First-principles data

We ran r2SCAN molecular dynamics on one impact of a neutral 4 eV Xe atom on bare Pt(111) (incident at 45° from the normal, on a line that passes 1.61 Å from Pt at the top and 1.20 Å from Pt at the top, slab at 0 K, depths below the host's highest atom, negative above it) (remark: one trajectory, not a mean) and found that its kinetic energy (KE) of the bombarding particle after 136.8 fs is 2.51 eV, its kinetic energy (KE) of the bombarding particle after 172.8 fs is 2.40 eV, its kinetic energy (KE) of the bombarding particle after 244.8 fs is 2.60 eV, its kinetic energy (KE) of the bombarding particle after 316.8 fs is 2.72 eV, its kinetic energy (KE) of the bombarding particle after 388.8 fs is 2.67 eV and its kinetic energy (KE) of the bombarding particle after 460.8 fs is 2.62 eV. We ran r2SCAN molecular dynamics on one impact of a neutral 15 eV He atom on clean (100) surface of tungsten (incidence ⊥ surface, top-layer W 1.19 Å off the incident axis, another W 1.11 Å off it at depth 1.5 Å, slab T = 0 K, depth from the top host atom (+ below, − above)) (remark: one trajectory, not a mean) and found that its kinetic energy (KE) of the bombarding particle after 45.8 fs is 13.52 eV. When one impact of a neutral 35 eV Ar atom on bare Si(100)-p(2×2) surface with asymmetric dimers (incidence ⊥ surface, top-layer Si 1.79 Å off the incident axis, another Si 0.84 Å off it at depth 1.4 Å, slab T = 0 K, depth from the top host atom (+ below, − above)) is calculated with r2SCAN molecular dynamics (remark: one trajectory, not a mean), the kinetic energy (KE) of the bombarding particle after 31.9 fs is 18.88 eV, the kinetic energy (KE) of the bombarding particle after 33.2 fs is 17.51 eV, the kinetic energy (KE) of the bombarding particle after 81.6 fs is 1.64 eV, the kinetic energy (KE) of the bombarding particle after 210.7 fs is 1.42 eV, the kinetic energy (KE) of the bombarding particle after 303.7 fs is 1.73 eV and the kinetic energy (KE) of the bombarding particle after 387.7 fs is 1.75 eV. When one impact of a neutral 66 eV Ar atom on graphite(0001) (incident along the normal, on a line that passes 0.70 Å from C at the top and 0.72 Å from C at the top, slab at 0 K, depths below the host's highest atom, negative above it) is calculated with r2SCAN molecular dynamics (remark: one trajectory, not a mean), the kinetic energy (KE) of the bombarding particle after 23.8 fs is 14.44 eV, the kinetic energy (KE) of the bombarding particle after 31.4 fs is 13.32 eV, the kinetic energy (KE) of the bombarding particle after 135.1 fs is 2.69 eV, the kinetic energy (KE) of the bombarding particle after 305.7 fs is 0.04 eV, the kinetic energy (KE) of the bombarding particle after 476.9 fs is 1.42 eV and the kinetic energy (KE) of the bombarding particle after 681.1 fs is 0.05 eV. We ran r2SCAN molecular dynamics on one impact of a neutral 35 eV Ar atom on monoclinic HfO2(-111) after fluorination to a coverage of 18.3 F/nm² (incident along the normal, aimed at a point 0.1 Å from the middle of the widest gap between the top atoms, on a line that passes 1.73 Å from F 1.0 Å above the top and 1.85 Å from F 0.3 Å above the top, slab at 0 K, depths below the host's highest atom, negative above it) (remark: one trajectory, not a mean) and found that its kinetic energy (KE) of the bombarding particle after 1 fs is 35.03 eV, its kinetic energy (KE) of the bombarding particle after 6 fs is 35.01 eV, its kinetic energy (KE) of the bombarding particle after 11 fs is 34.61 eV, its kinetic energy (KE) of the bombarding particle after 16.1 fs is 32.57 eV, its kinetic energy (KE) of the bombarding particle after 21.5 fs is 23.72 eV and its kinetic energy (KE) of the bombarding particle after 26.7 fs is 4.76 eV. We ran r2SCAN molecular dynamics on one impact of a neutral 25 eV Ar atom on bare Cu(111) (incident along the normal, on a line that passes 1.39 Å from Cu at the top and 1.43 Å from Cu at the top, slab at 0 K, depths below the host's highest atom, negative above it) (remark: one trajectory, not a mean) and found that its kinetic energy (KE) of the bombarding particle after 1.2 fs is 25.03 eV, its kinetic energy (KE) of the bombarding particle after 7.1 fs is 24.96 eV, its kinetic energy (KE) of the bombarding particle after 13 fs is 24.58 eV, its kinetic energy (KE) of the bombarding particle after 19.1 fs is 23.01 eV, its kinetic energy (KE) of the bombarding particle after 25.5 fs is 17.38 eV and its kinetic energy (KE) of the bombarding particle after 30.1 fs is 9.96 eV.